First-principles data

[DFT (PBEsol)] InAl2N3 (P3m1, no. 156), at p = 1.5 GPa: cell volume per atom = 12 Å^3/atom